Simulation summary

Co1 Ge1 Mn1(10-10) surface in P63/mmc, 13.9 Å film; HISS; net spin moment 1.61 μB/atom
Hf1 Sc1 Sn1(100) surface in P4/nmm, 6.3 Å film; r²SCAN; surface energy 1.67 J/m^2
Mo2 S8 W1 Zr1 in P3m1, substitutional bismuth impurity at the zirconium site (Bi_Zr), 1 in 4; PET-OMat-S (machine-learned potential) (remark: doubtful: it includes the strain energy of another functional's geometry); energy of substitution 5.27 eV
Co1 Ni1 Ti1 Zn1(110) surface in F-43m, 6.1 Å film; HISS; WF 4.54 eV
La2Cu2GeSn in P-6m2, As substituting for Ge, 1 in 4; r²SCAN; lattice parameter a 4.428 Å; c-axis lattice parameter 8.334 Å; average distance from the dopant site to its 3 nearest neighbors 2.610 Å; ΔV_atom/V_atom -0.215 %
Cd1 Cl6 Cr1 Tl1(11-20) surface in P312, 9.7 Å film; HSE12; electron affinity (EA) 4.79 eV
As2 Hf1 Ni1(100) surface in P4/nmm, 7.6 Å film; PBEsol; theoretical band gap 0.00 eV
Cd2 Th1 in P6/mmm; PET-OMat-S (machine-learned potential); ΔH_f -0.18 eV atom⁻¹